GaP (gallium phosphide), substitutional arsenic impurity at the gallium site ($\mathrm{As_{Ga}}$), net charge +2 e by HSE06 => diagonal element of the isotropic on-site force-constant matrix of As 13.8 eV/Å²
MgO (Fm-3m), As on Mg's site, charge +3 by HSE06 => diagonal element of the isotropic on-site force-constant matrix of As 37.6 eV/Å²